Within DD-RSH-CAM, Se on O's site in ZrO2 [P42/nmc] (remark: this charge state isn't settled) is found to have a nearest-neighbour Se–O distance, charge state +6 of 1.70 Å, an off-center distance of the Se dopant, charge state +6 of 1.95 Å, a nearest-neighbour Se–O distance, charge state +2 of 1.81 Å, an off-center distance of the Se dopant, charge state +2 of 0.39 Å, a nearest-neighbour Se–Zr distance, charge state 0 of 2.49 Å and an off-center distance of the Se dopant, charge state 0 of 0.34 Å.

Within hybrid DFT (HSE06), a selenium atom occupying an oxygen lattice site (Se_O) in anatase TiO₂ is found to have a nearest-neighbour Se–O distance, charge state +6 of 1.70 Å, an off-center distance of the Se dopant, charge state +6 of 1.92 Å, a nearest-neighbour Se–O distance, charge state +2 of 1.88 Å, an off-center distance of the Se dopant, charge state +2 of 1.11 Å, a nearest-neighbour Se–Ti distance, charge state 0 of 2.36 Å and an off-center distance of the Se dopant, charge state 0 of 0.80 Å.